Calculated properties

Calculations on the wet-chemical oxidation of the Si-H bond of SiF$_3$-H by H$_2$O$_2$ with added NH$_3$ in aqueous solution (3 additional explicit water molecules, 1 M preassociated etchant, stepwise oxidation) with ωB97M-V/SMD//B3LYP-D4 (remark: this method missed its lab check; probably too high, as this functional overestimates saddles with a long O-O bond) yield a ΔG‡ component at 25 °C from the electronic energy in vacuum of 71.0 kJ/mol, a continuum solvation contribution to the Gibbs energy of activation at 25 °C of 23.2 kJ/mol, a zero-point energy contribution to the Gibbs free energy of activation at 25 °C of -9.3 kJ/mol, a thermal correction to ΔH‡ at 25 °C (ZPE not included) of -1.6 kJ/mol and a ΔG‡ − ΔH‡ at 25 °C (entropic term, −TΔS‡) of 4.2 kJ/mol.
With ωB97M-V/SMD//B3LYP-D4, we obtain for the aqueous cleavage of the Si-C bond of SiF$_3$-C$_6$H$_5$ (a cluster model of a low-k film, as made or after a plasma) by HF (3 additional explicit water molecules, 1 M etchant, associative mechanism) (remark: this method missed its lab check) a ΔG‡ component at 25 °C from the electronic energy in vacuum of 84.9 kJ/mol, a continuum solvation contribution to the Gibbs energy of activation at 25 °C of -25.2 kJ/mol, a zero-point energy contribution to the Gibbs free energy of activation at 25 °C of -2.2 kJ/mol, a thermal correction to ΔH‡ at 25 °C (ZPE not included) of 0.2 kJ/mol and a ΔG‡ − ΔH‡ at 25 °C (entropic term, −TΔS‡) of 53.4 kJ/mol.
With ωB97M-V/SMD//B3LYP-D4, we obtain for the aqueous cleavage of the Si-O bond of Si(CH=CH2)(CH3)2-OSiH3 (a cluster model of a silylated oxide or low-k film) by HF (3 additional explicit water molecules, 1 M etchant, associative mechanism) (remark: this method missed its lab check) a ΔG‡ component at 25 °C from the electronic energy in vacuum of 77.9 kJ/mol, a continuum solvation contribution to the Gibbs energy of activation at 25 °C of -39.0 kJ/mol, a zero-point energy contribution to the Gibbs free energy of activation at 25 °C of 4.8 kJ/mol, a thermal correction to ΔH‡ at 25 °C (ZPE not included) of -2.3 kJ/mol and a ΔG‡ − ΔH‡ at 25 °C (entropic term, −TΔS‡) of 57.1 kJ/mol.
With ωB97M-V/SMD//B3LYP-D4, we obtain for the Zr–O bond-breaking reaction between HF$_2$⁻ and Zr(OSiH$_3$)$_2$(OH)-OSiH$_3$ (zirconium silicate in the cluster approximation) under aqueous conditions (microsolvated by 3 extra waters, 1 mol/L etchant, metal binds the entering ligand first) (remark: this method missed its lab check; another path, with a much lower barrier, may be taken instead; the metal has fewer neighbors than in many solids, so may react far more easily than its film; the metal may hold too few waters; ωB97M-V's barriers on metals are below measured ones; forms with a further bridge, which can be much lower, were left out) a ΔG‡ component at 25 °C from the electronic energy in vacuum of 54.3 kJ/mol, a continuum solvation contribution to the Gibbs energy of activation at 25 °C of 10.8 kJ/mol, a zero-point energy contribution to the Gibbs free energy of activation at 25 °C of -4.1 kJ/mol, a thermal correction to ΔH‡ at 25 °C (ZPE not included) of -1.1 kJ/mol and a ΔG‡ − ΔH‡ at 25 °C (entropic term, −TΔS‡) of -0.6 kJ/mol.
Calculations on the aqueous cleavage of the Si-O bond of Si(CH2CH2CF3)(CH3)2-OSiH3 (a cluster model of a silylated oxide or low-k film) by HF with H3O⁺ (3 further explicit waters, etchant at 1 mol/L, its parts already together, direct path with no adduct) with ωB97M-V/SMD//B3LYP-D4 (remark: this method missed its lab check) yield a ΔG‡ component at 25 °C from the electronic energy in vacuum of -19.2 kJ/mol, a continuum solvation contribution to the Gibbs energy of activation at 25 °C of 38.3 kJ/mol, a zero-point energy contribution to the Gibbs free energy of activation at 25 °C of 6.4 kJ/mol, a thermal correction to ΔH‡ at 25 °C (ZPE not included) of 1.2 kJ/mol and a ΔG‡ − ΔH‡ at 25 °C (entropic term, −TΔS‡) of 55.0 kJ/mol.
Calculations on OH⁻-induced splitting of SnF$_3$-OSn(OH)$_3$ (SnO$_2$ model cluster) at its Sn–O bond under aqueous conditions (reactants plus 3 explicit H2O, etchant conc. 1 M, hydrolysis route) with ωB97M-V/SMD//B3LYP-D4 (remark: this method missed its lab check; the metal has fewer neighbors than in many solids, so may react far more easily than its film; the metal may hold too few waters; ωB97M-V's barriers on metals are below measured ones; forms with a further bridge, which can be much lower, were left out) yield a ΔG‡ component at 25 °C from the electronic energy in vacuum of 26.3 kJ/mol, a continuum solvation contribution to the Gibbs energy of activation at 25 °C of 40.8 kJ/mol, a zero-point energy contribution to the Gibbs free energy of activation at 25 °C of 1.7 kJ/mol, a thermal correction to ΔH‡ at 25 °C (ZPE not included) of -0.7 kJ/mol and a ΔG‡ − ΔH‡ at 25 °C (entropic term, −TΔS‡) of 1.3 kJ/mol.
With ωB97M-V/SMD//B3LYP-D4, we obtain for the aqueous cleavage of the Si-N bond of Si(NH2)2(OH)-NHSiH3 (a cluster model of silicon nitride) by acid hydrolysis with H3O⁺ (6 further explicit waters, etchant at 1 mol/L, associative path) (remark: this method missed its lab check; probably overstates the barrier, as another protonated group would leave first; ωB97M-V's Si-N barriers are far below those from measured etch rates) a ΔG‡ component at 25 °C from the electronic energy in vacuum of 119.0 kJ/mol, a continuum solvation contribution to the Gibbs energy of activation at 25 °C of -41.1 kJ/mol, a zero-point energy contribution to the Gibbs free energy of activation at 25 °C of -11.9 kJ/mol, a thermal correction to ΔH‡ at 25 °C (ZPE not included) of -3.9 kJ/mol and a ΔG‡ − ΔH‡ at 25 °C (entropic term, −TΔS‡) of 7.8 kJ/mol.
Calculations on the Sn-O hydrolysis step in acidic wet etching of SnO$_2$ (modeled by the Sn(OH)$_3$-OSn(OH)$_3$ cluster) with aqueous H$_3$O⁺ (reactants plus 6 explicit H2O, etchant conc. 1 M, hydrolysis route) with ωB97M-V/SMD//B3LYP-D4 (remark: this method missed its lab check; the metal has fewer neighbors than in many solids, so may react far more easily than its film; the metal may hold too few waters; ωB97M-V's barriers on metals are below measured ones; forms with a further bridge, which can be much lower, were left out) yield a ΔG‡ component at 25 °C from the electronic energy in vacuum of 119.4 kJ/mol, a zero-point energy contribution to the Gibbs free energy of activation at 25 °C of -7.2 kJ/mol, a thermal correction to ΔH‡ at 25 °C (ZPE not included) of -3.0 kJ/mol and a ΔG‡ − ΔH‡ at 25 °C (entropic term, −TΔS‡) of 5.3 kJ/mol.
Calculations on aqueous etching of the Ge-Ge bond of a corner Ge(OH)-Ge on a ten-atom germanium cage capped with H (a cluster model of a (111) germanium face) by HF$_2$⁻ (3 additional explicit water molecules, 1 M etchant, associative mechanism) with ωB97M-V/SMD//B3LYP-D4 (remark: this method missed its lab check; ωB97M-V's barriers for Ge and SiGe are far above those from measured etch rates) yield a ΔG‡ component at 25 °C from the electronic energy in vacuum of -8.4 kJ/mol, a continuum solvation contribution to the Gibbs energy of activation at 25 °C of 74.7 kJ/mol, a zero-point energy contribution to the Gibbs free energy of activation at 25 °C of 7.9 kJ/mol, a thermal correction to ΔH‡ at 25 °C (ZPE not included) of 0.4 kJ/mol and a ΔG‡ − ΔH‡ at 25 °C (entropic term, −TΔS‡) of 55.9 kJ/mol.
Calculations on the aqueous cleavage of the Ga-O bond of Ga(OH)2(H2O)-OIn(OH)2(H2O) (a cluster model of an oxide of In, Ga, Zn or Sn, such as IGZO or ITO) by H2O2 (keeping its O-O bond) (microsolvated by 3 extra waters, 1 mol/L etchant, metal binds the entering ligand first) with ωB97M-V/SMD//B3LYP-D4 (remark: this method missed its lab check; the metal has fewer neighbors than in many solids, so may react far more easily than its film; the metal may hold too few waters; ωB97M-V's barriers on metals are below measured ones; forms with a further bridge, which can be much lower, were left out) yield a ΔG‡ component at 25 °C from the electronic energy in vacuum of 133.1 kJ/mol, a continuum solvation contribution to the Gibbs energy of activation at 25 °C of -87.0 kJ/mol, a zero-point energy contribution to the Gibbs free energy of activation at 25 °C of -6.8 kJ/mol, a thermal correction to ΔH‡ at 25 °C (ZPE not included) of 1.6 kJ/mol and a ΔG‡ − ΔH‡ at 25 °C (entropic term, −TΔS‡) of -1.8 kJ/mol.
With ωB97M-V/SMD//B3LYP-D4, we obtain for the aqueous cleavage of the Sn-O bond of Sn(OH)3-OSn(OH)3 (a cluster model of SnO2) by HF2⁻ (6 further explicit waters, etchant at 1 mol/L, a path on which the metal first binds the new group) (remark: this method missed its lab check; the metal has fewer neighbors than in many solids, so may react far more easily than its film; the metal may hold too few waters; ωB97M-V's barriers on metals are below measured ones; forms with a further bridge, which can be much lower, were left out) a ΔG‡ component at 25 °C from the electronic energy in vacuum of 114.1 kJ/mol, a continuum solvation contribution to the Gibbs energy of activation at 25 °C of -47.3 kJ/mol, a zero-point energy contribution to the Gibbs free energy of activation at 25 °C of -9.0 kJ/mol, a thermal correction to ΔH‡ at 25 °C (ZPE not included) of -2.1 kJ/mol and a ΔG‡ − ΔH‡ at 25 °C (entropic term, −TΔS‡) of 4.4 kJ/mol.
With ωB97M-V/SMD//B3LYP-D4, we obtain for HF$_2$⁻-mediated cleavage of the Si-O bond of Si(OH)$_3$-OH in water (2 additional explicit water molecules, 1 M etchant, associative mechanism) (remark: this method missed its lab check) a ΔG‡ component at 25 °C from the electronic energy in vacuum of -92.1 kJ/mol, a continuum solvation contribution to the Gibbs energy of activation at 25 °C of 75.7 kJ/mol, a zero-point energy contribution to the Gibbs free energy of activation at 25 °C of 11.6 kJ/mol, a thermal correction to ΔH‡ at 25 °C (ZPE not included) of 0.9 kJ/mol and a ΔG‡ − ΔH‡ at 25 °C (entropic term, −TΔS‡) of 45.6 kJ/mol.
Calculations on the reaction of HCl with In(OH)F(H$_2$O)–OIn(OH)$_2$(H$_2$O) (model compound for In$_2$O$_3$) that cleaves the In–O linkage in aqueous solution (pathway with the new ligand coordinating to the metal first, 3 additional explicit waters, preformed etchant complex at 1 mol/L) with ωB97M-V/SMD//B3LYP-D4 (remark: this method missed its lab check; the metal has fewer neighbors than in many solids, so may react far more easily than its film; the metal may hold too few waters; ωB97M-V's barriers on metals are below measured ones; forms with a further bridge, which can be much lower, were left out) yield a ΔG‡ component at 25 °C from the electronic energy in vacuum of 22.5 kJ/mol, a continuum solvation contribution to the Gibbs energy of activation at 25 °C of 14.0 kJ/mol, a zero-point energy contribution to the Gibbs free energy of activation at 25 °C of 0.1 kJ/mol, a thermal correction to ΔH‡ at 25 °C (ZPE not included) of -3.9 kJ/mol and a ΔG‡ − ΔH‡ at 25 °C (entropic term, −TΔS‡) of 7.2 kJ/mol.
Calculations on peroxyacetic acid/HF oxidation of the Si-Si bond in the silicon cluster model SiH$_2$F-SiH$_3$, in water (3 additional explicit water molecules, 1 M preassociated etchant, stepwise oxidation) with ωB97M-V/SMD//B3LYP-D4 (remark: this method missed its lab check) yield a ΔG‡ component at 25 °C from the electronic energy in vacuum of 56.4 kJ/mol, a continuum solvation contribution to the Gibbs energy of activation at 25 °C of -27.1 kJ/mol, a zero-point energy contribution to the Gibbs free energy of activation at 25 °C of 0.0 kJ/mol, a thermal correction to ΔH‡ at 25 °C (ZPE not included) of 0.3 kJ/mol and a ΔG‡ − ΔH‡ at 25 °C (entropic term, −TΔS‡) of 49.1 kJ/mol.
With ωB97M-V/SMD//B3LYP-D4, we obtain for the reaction in water of the H$_2$PO$_4$⁻ anion with the silicon nitride model compound Si(NH$_2$)$_2$(OH)-NH$_2$ to break the Si–N bond (3 additional explicit water molecules, 1 M etchant, associative mechanism) (remark: this method missed its lab check; ωB97M-V's Si-N barriers are far below those from measured etch rates) a ΔG‡ component at 25 °C from the electronic energy in vacuum of 92.0 kJ/mol, a continuum solvation contribution to the Gibbs energy of activation at 25 °C of -131.7 kJ/mol, a zero-point energy contribution to the Gibbs free energy of activation at 25 °C of 14.7 kJ/mol, a thermal correction to ΔH‡ at 25 °C (ZPE not included) of -1.5 kJ/mol and a ΔG‡ − ΔH‡ at 25 °C (entropic term, −TΔS‡) of 52.6 kJ/mol.
Calculations on the aqueous cleavage of the In-O bond of [In(OH)3-OSi(OH)3]⁻ (a cluster model of a silicate of In) by HF2⁻ (3 further explicit waters, etchant at 1 mol/L, a path on which the metal first binds the new group) with ωB97M-V/SMD//B3LYP-D4 (remark: this method missed its lab check; continuum solvation is poor at so high a charge; the metal has fewer neighbors than in many solids, so may react far more easily than its film; the metal may hold too few waters; ωB97M-V's barriers on metals are below measured ones; forms with a further bridge, which can be much lower, were left out) yield a ΔG‡ component at 25 °C from the electronic energy in vacuum of 8.7 kJ/mol, a continuum solvation contribution to the Gibbs energy of activation at 25 °C of 35.2 kJ/mol, a zero-point energy contribution to the Gibbs free energy of activation at 25 °C of -20.4 kJ/mol, a thermal correction to ΔH‡ at 25 °C (ZPE not included) of -1.9 kJ/mol and a ΔG‡ − ΔH‡ at 25 °C (entropic term, −TΔS‡) of 3.1 kJ/mol.
With ωB97M-V/SMD//B3LYP-D4, we obtain for Ge–O bond cleavage in Ge(OH)-OGeOH (a cluster model of GeO) by F⁻ in aqueous solution (3 additional explicit water molecules, 1 M etchant, associative mechanism) (remark: this method missed its lab check; counts from a minimum that may not be reached) a ΔG‡ component at 25 °C from the electronic energy in vacuum of 155.2 kJ/mol, a continuum solvation contribution to the Gibbs energy of activation at 25 °C of -88.3 kJ/mol, a zero-point energy contribution to the Gibbs free energy of activation at 25 °C of -4.3 kJ/mol, a thermal correction to ΔH‡ at 25 °C (ZPE not included) of -1.9 kJ/mol and a ΔG‡ − ΔH‡ at 25 °C (entropic term, −TΔS‡) of 2.1 kJ/mol.
Calculations on the NH$_3$-assisted Ge-Si hydrolysis step in aqueous etching of SiGe (modeled by the Ge(OH)$_3$-SiH$_3$ cluster) (3 additional explicit water molecules, 1 M etchant, associative mechanism) with ωB97M-V/SMD//B3LYP-D4 (remark: this method missed its lab check; ωB97M-V's barriers for Ge and SiGe are far above those from measured etch rates) yield a ΔG‡ component at 25 °C from the electronic energy in vacuum of 73.9 kJ/mol, a continuum solvation contribution to the Gibbs energy of activation at 25 °C of -14.4 kJ/mol, a zero-point energy contribution to the Gibbs free energy of activation at 25 °C of 7.4 kJ/mol, a thermal correction to ΔH‡ at 25 °C (ZPE not included) of -1.3 kJ/mol and a ΔG‡ − ΔH‡ at 25 °C (entropic term, −TΔS‡) of 55.2 kJ/mol.
Calculations on the splitting of Ge(OH)$_3$-SiH$_3$ (model cluster for SiGe) at its Ge–Si bond by the HF$_2$⁻ anion together with the NH$_4$⁺ cation in aqueous medium (3 additional explicit water molecules, 1 M preassociated etchant, associative pathway) with ωB97M-V/SMD//B3LYP-D4 (remark: this method missed its lab check; ωB97M-V's barriers for Ge and SiGe are far above those from measured etch rates) yield a ΔG‡ component at 25 °C from the electronic energy in vacuum of 96.3 kJ/mol, a continuum solvation contribution to the Gibbs energy of activation at 25 °C of 2.9 kJ/mol, a zero-point energy contribution to the Gibbs free energy of activation at 25 °C of 6.1 kJ/mol, a thermal correction to ΔH‡ at 25 °C (ZPE not included) of -3.9 kJ/mol and a ΔG‡ − ΔH‡ at 25 °C (entropic term, −TΔS‡) of 60.8 kJ/mol.
Calculations on the aqueous cleavage of the Si-O bond of Si(OH)2F-OSiH3 (a cluster model of SiO2) by water (4 further explicit waters, in pure water, associative path) with ωB97M-V/SMD//B3LYP-D4 (remark: this method missed its lab check) yield a ΔG‡ component at 25 °C from the electronic energy in vacuum of -9.9 kJ/mol, a continuum solvation contribution to the Gibbs energy of activation at 25 °C of -3.0 kJ/mol, a zero-point energy contribution to the Gibbs free energy of activation at 25 °C of 9.5 kJ/mol, a thermal correction to ΔH‡ at 25 °C (ZPE not included) of -7.4 kJ/mol and a ΔG‡ − ΔH‡ at 25 °C (entropic term, −TΔS‡) of 66.3 kJ/mol.
With ωB97M-V/SMD//B3LYP-D4, we obtain for the reaction of H$_3$PO$_4$ with Si(OSiH$_3$)(OH)$_2$–OSiH$_3$ (model compound for SiO$_2$) that cleaves the Si–O linkage in aqueous solution (2 additional explicit water molecules, 1 M etchant, associative mechanism) (remark: this method missed its lab check) a ΔG‡ component at 25 °C from the electronic energy in vacuum of -25.3 kJ/mol, a continuum solvation contribution to the Gibbs energy of activation at 25 °C of 26.4 kJ/mol, a zero-point energy contribution to the Gibbs free energy of activation at 25 °C of 5.6 kJ/mol, a thermal correction to ΔH‡ at 25 °C (ZPE not included) of -4.0 kJ/mol and a ΔG‡ − ΔH‡ at 25 °C (entropic term, −TΔS‡) of 64.8 kJ/mol.
With ωB97M-V/SMD//B3LYP-D4, we obtain for the aqueous oxidation of the Si-H bond of Si(SiH3)2F-H (a cluster model of silicon) by H2O2 with NH3 (3 further explicit waters, etchant at 1 mol/L, its parts already together, multistep oxidation) (remark: this method missed its lab check; probably too high, as this functional overestimates saddles with a long O-O bond) a ΔG‡ component at 25 °C from the electronic energy in vacuum of 16.2 kJ/mol, a continuum solvation contribution to the Gibbs energy of activation at 25 °C of -7.4 kJ/mol, a zero-point energy contribution to the Gibbs free energy of activation at 25 °C of 3.6 kJ/mol, a thermal correction to ΔH‡ at 25 °C (ZPE not included) of 0.3 kJ/mol and a ΔG‡ − ΔH‡ at 25 °C (entropic term, −TΔS‡) of 54.8 kJ/mol.
Calculations on the Si-O bond of Si(OH)$_2$-O in the Si(OH)$_2$O(SiH$_2$O)$_4$ ring broken by aqueous H$_2$PO$_4$⁻, as a cluster model of SiO$_2$ (3 additional explicit water molecules, 1 M etchant, associative mechanism) with ωB97M-V/SMD//B3LYP-D4 (remark: this method missed its lab check) yield a ΔG‡ component at 25 °C from the electronic energy in vacuum of -138.1 kJ/mol, a continuum solvation contribution to the Gibbs energy of activation at 25 °C of 120.8 kJ/mol, a zero-point energy contribution to the Gibbs free energy of activation at 25 °C of 3.3 kJ/mol, a thermal correction to ΔH‡ at 25 °C (ZPE not included) of -3.2 kJ/mol and a ΔG‡ − ΔH‡ at 25 °C (entropic term, −TΔS‡) of 66.9 kJ/mol.
With ωB97M-V/SMD//B3LYP-D4, we obtain for H$_2$PO$_4$⁻-induced splitting of TaO(OH)$_2$-OTaO(OH)$_2$ (Ta$_2$O$_5$ model cluster) at its Ta–O bond under aqueous conditions (microsolvated by 3 extra waters, 1 mol/L etchant, metal binds the entering ligand first) (remark: this method missed its lab check; the metal has fewer neighbors than in many solids, so may react far more easily than its film; the metal may hold too few waters; ωB97M-V's barriers on metals are below measured ones; forms with a further bridge, which can be much lower, were left out) a ΔG‡ component at 25 °C from the electronic energy in vacuum of 85.5 kJ/mol, a continuum solvation contribution to the Gibbs energy of activation at 25 °C of -23.7 kJ/mol, a zero-point energy contribution to the Gibbs free energy of activation at 25 °C of -2.2 kJ/mol, a thermal correction to ΔH‡ at 25 °C (ZPE not included) of -2.1 kJ/mol and a ΔG‡ − ΔH‡ at 25 °C (entropic term, −TΔS‡) of 2.5 kJ/mol.